{"compound": "FeC6N6H4", "space_group": "P21/c", "method": "r2SCAN+rVV10", "mean Bader charge on iron atoms [e]": 1.06, "mean Bader charge on carbon atoms [e]": 0.94, "mean Bader charge on nitrogen atoms [e]": -1.52, "mean Bader charge on hydrogen atoms [e]": 0.61}
{"compound": "ilmenite-type MnSnO3", "method": "r2SCAN+U", "mean Bader charge on manganese atoms [e]": 1.55, "mean Bader charge on tin atoms [e]": 2.52, "mean Bader charge on oxygen atoms [e]": -1.36}
{"compound": "BaLaTcN4", "space_group": "P2_1/m", "method": "DFT (r2SCAN)", "mean Bader charge on barium atoms [e]": 1.53, "mean Bader charge on lanthanum atoms [e]": 1.96, "mean Bader charge on technetium atoms [e]": 1.88, "mean Bader charge on nitrogen atoms [e]": -1.34}
{"compound": "NiPt3Zn4", "space_group": "I4/mmm", "method": "DFT (r2SCAN)", "mean Bader charge on nickel atoms [e]": -0.02, "mean Bader charge on platinum atoms [e]": -0.76, "mean Bader charge on zinc atoms [e]": 0.57}
{"compound": "C13H7F6N5", "space_group": "C2/c", "method": "r2SCAN+rVV10", "mean Bader charge on carbon atoms [e]": 0.59, "mean Bader charge on hydrogen atoms [e]": 0.13, "mean Bader charge on nitrogen atoms [e]": -0.90, "mean Bader charge on fluorine atoms [e]": -0.68}
{"compound": "Y3ZnIn2", "space_group": "P-3m1", "method": "DFT (r2SCAN)", "mean Bader charge on yttrium atoms [e]": 1.43, "mean Bader charge on zinc atoms [e]": -1.17, "mean Bader charge on indium atoms [e]": -1.57}
{"compound": "Cr2Mn5N2", "space_group": "C2/m", "method": "DFT (r2SCAN)", "mean Bader charge on chromium atoms [e]": 0.34, "mean Bader charge on manganese atoms [e]": 0.53, "mean Bader charge on nitrogen atoms [e]": -1.65}
{"compound": "SrY5Mg6", "space_group": "Immm", "method": "DFT (r2SCAN)", "mean Bader charge on strontium atoms [e]": 1.11, "mean Bader charge on yttrium atoms [e]": 0.97, "mean Bader charge on magnesium atoms [e]": -0.99}
{"compound": "Mg3Ag4Zn2In2", "space_group": "P-3m1", "method": "DFT (r2SCAN)", "mean Bader charge on magnesium atoms [e]": 1.53, "mean Bader charge on silver atoms [e]": -1.00, "mean Bader charge on zinc atoms [e]": -0.33, "mean Bader charge on indium atoms [e]": 0.04}
{"compound": "Co3Pt", "space_group": "I4/mmm", "method": "DFT (r2SCAN)", "mean Bader charge on cobalt atoms [e]": 0.32, "mean Bader charge on platinum atoms [e]": -0.95}
{"compound": "DyPd2Ga", "space_group": "Pnma", "method": "DFT (r2SCAN)", "mean Bader charge on dysprosium atoms [e]": 1.65, "mean Bader charge on palladium atoms [e]": -0.89, "mean Bader charge on gallium atoms [e]": 0.13}
{"compound": "Cs2Li2BaI6", "space_group": "C2/m", "method": "r2SCAN+rVV10", "mean Bader charge on cesium atoms [e]": 0.85, "mean Bader charge on lithium atoms [e]": 0.89, "mean Bader charge on barium atoms [e]": 1.51, "mean Bader charge on iodine atoms [e]": -0.83}
{"compound": "Suzuki phase Li6MgBr8", "method": "DFT (r2SCAN)", "mean Bader charge on lithium atoms [e]": 0.91, "mean Bader charge on magnesium atoms [e]": 1.71, "mean Bader charge on bromine atoms [e]": -0.90}
{"compound": "KLaMnTe3", "space_group": "Cmcm", "method": "r2SCAN+rVV10", "mean Bader charge on potassium atoms [e]": 0.82, "mean Bader charge on lanthanum atoms [e]": 1.74, "mean Bader charge on manganese atoms [e]": 0.87, "mean Bader charge on tellurium atoms [e]": -1.14}
{"compound": "Sr2GaNbO6", "space_group": "C2/m", "method": "DFT (r2SCAN)", "mean Bader charge on strontium atoms [e]": 1.63, "mean Bader charge on gallium atoms [e]": 2.03, "mean Bader charge on niobium atoms [e]": 2.84, "mean Bader charge on oxygen atoms [e]": -1.36}
{"compound": "TlUO3", "space_group": "Pm-3m", "method": "r2SCAN+U", "mean Bader charge on thallium atoms [e]": 0.74, "mean Bader charge on uranium atoms [e]": 2.85, "mean Bader charge on oxygen atoms [e]": -1.20}
{"compound": "Sc6CoAl3", "space_group": "P2_1/m", "method": "DFT (r2SCAN)", "mean Bader charge on scandium atoms [e]": 1.24, "mean Bader charge on cobalt atoms [e]": -2.33, "mean Bader charge on aluminum atoms [e]": -1.69}
{"compound": "Ca2CuGa2", "space_group": "C2/m", "method": "DFT (r2SCAN)", "mean Bader charge on calcium atoms [e]": 1.34, "mean Bader charge on copper atoms [e]": -0.72, "mean Bader charge on gallium atoms [e]": -0.98}
{"compound": "1T-IrTe2", "method": "r2SCAN+rVV10", "mean Bader charge on iridium atoms [e]": -0.42, "mean Bader charge on tellurium atoms [e]": 0.21}
{"compound": "Ag2HF3", "space_group": "P-1", "method": "DFT (r2SCAN)", "mean Bader charge on silver atoms [e]": 0.76, "mean Bader charge on hydrogen atoms [e]": 0.74, "mean Bader charge on fluorine atoms [e]": -0.75}
{"compound": "MnCuAuZn", "space_group": "F-43m", "method": "DFT (r2SCAN)", "mean Bader charge on manganese atoms [e]": 0.86, "mean Bader charge on copper atoms [e]": -0.14, "mean Bader charge on gold atoms [e]": -1.08, "mean Bader charge on zinc atoms [e]": 0.36}
{"compound": "LaScSi", "space_group": "I4/mmm", "method": "DFT (r2SCAN)", "mean Bader charge on lanthanum atoms [e]": 1.21, "mean Bader charge on scandium atoms [e]": 1.01, "mean Bader charge on silicon atoms [e]": -2.22}
{"compound": "LaIrPdGe2", "space_group": "P4/nmm", "method": "DFT (r2SCAN)", "mean Bader charge on lanthanum atoms [e]": 1.62, "mean Bader charge on iridium atoms [e]": -0.88, "mean Bader charge on palladium atoms [e]": -0.88, "mean Bader charge on germanium atoms [e]": 0.07}
{"compound": "Bi2MnRuO8", "space_group": "Cmmm", "method": "r2SCAN+U", "mean Bader charge on bismuth atoms [e]": 2.41, "mean Bader charge on manganese atoms [e]": 1.82, "mean Bader charge on ruthenium atoms [e]": 1.99, "mean Bader charge on oxygen atoms [e]": -1.08}
{"compound": "LiNO3·3H2O", "space_group": "Cmcm", "method": "r2SCAN+rVV10", "mean Bader charge on lithium atoms [e]": 0.91, "mean Bader charge on nitrogen atoms [e]": 0.90, "mean Bader charge on hydrogen atoms [e]": 0.63, "mean Bader charge on oxygen atoms [e]": -0.93}
{"compound": "RaMoO4", "space_group": "I41/a", "method": "DFT (r2SCAN)", "mean Bader charge on radium atoms [e]": 1.73, "mean Bader charge on molybdenum atoms [e]": 2.71, "mean Bader charge on oxygen atoms [e]": -1.11}
{"compound": "FrKPo2", "space_group": "P-6m2", "method": "r2SCAN+rVV10", "mean Bader charge on francium atoms [e]": 0.73, "mean Bader charge on potassium atoms [e]": 0.80, "mean Bader charge on polonium atoms [e]": -0.76}
{"compound": "SrAg2Sb2", "space_group": "P4/nmm", "method": "r2SCAN+rVV10", "mean Bader charge on strontium atoms [e]": 1.45, "mean Bader charge on silver atoms [e]": -0.26, "mean Bader charge on antimony atoms [e]": -0.47}
{"compound": "Y6C3SeS2", "space_group": "C2/m", "method": "DFT (r2SCAN)", "mean Bader charge on yttrium atoms [e]": 1.87, "mean Bader charge on carbon atoms [e]": -2.29, "mean Bader charge on selenium atoms [e]": -1.41, "mean Bader charge on sulfur atoms [e]": -1.48}
{"compound": "Sr2InO3F", "space_group": "P4/nmm", "method": "DFT (r2SCAN)", "mean Bader charge on strontium atoms [e]": 1.62, "mean Bader charge on indium atoms [e]": 1.92, "mean Bader charge on oxygen atoms [e]": -1.43, "mean Bader charge on fluorine atoms [e]": -0.88}
{"compound": "LiVCl4", "space_group": "P-1", "method": "r2SCAN+U+rVV10", "mean Bader charge on lithium atoms [e]": 0.91, "mean Bader charge on vanadium atoms [e]": 1.77, "mean Bader charge on chlorine atoms [e]": -0.67}
{"compound": "C9H12N2O4", "space_group": "Cc", "method": "r2SCAN+rVV10", "mean Bader charge on carbon atoms [e]": 0.59, "mean Bader charge on hydrogen atoms [e]": 0.21, "mean Bader charge on oxygen atoms [e]": -1.26, "mean Bader charge on nitrogen atoms [e]": -1.36}